First-principles data

MnFeSSe, isolated sheet / HSE06 hybrid DFT (remark: doubtful) / highest spin moment of any atom 3.882 μB
double perovskite Ca<sub>2</sub>WCrO<sub>6</sub> / PBE+U / highest spin moment of any atom 2.960 μB